{"compound": "Mg2SnSiN4", "space_group": "I-4", "method": "r²SCAN", "volume per atom [Å³ per atom]": 12.2}